Q: What does r2SCAN on r2SCAN+rVV10 geometries give for a surface W atom (bonded to 10 W, and to I of the adsorbate; level with the adsorbate-free surface's top heavy atom; one of 10 alike) beside reacted SiI4 (split into Si (on W) and 4 × I (on W)) on W(110) (clean surface) (adsorption density 0.88 nm⁻²) (remark: other products may be lower)?
A: The ground-state QTAIM charge of W is 0.09 e, the Bader charge of W with the core hole (hole charge included) is -0.49 e and the initial-state W 4f7/2 CLS range over like atoms (max − min) is 0.10 eV.